Computed values

crystal  symmetry  case  functional  result
Cd4S2SeTe  P3m1  -3% uniaxial strain along [0001]  DFT-PBEsol  wavenumber of the lowest-lying optical phonon at the Brillouin zone centre (negative if imaginary) 23.12 cm⁻¹
ordered Ga0.5Al0.5Se  P-6m2, No. 187  (0001)-plane biaxial strain: -3%, cell clamped out of plane  DD-r²SCANH  calculated VBM–CBM gap 2.35 eV
Cu3HfMn2  P4/mmm, No. 123  -  DFT-r2SCAN  net magnetic moment μ 0.10 Bohr magnetons per atom
BaSrCrSnO6  F-43m  -3% biaxial strain in the (001) plane  DFT-r2SCAN  ρ 6.636 g/cm3; mean nearest-neighbour distance 2.085 Å; shortest Sn nearest-neighbour distance 2.010 Å; maximum distance from Sn to its first-shell neighbors 2.077 Å; ε_⊥ (normal to the (001) plane) 2.800 %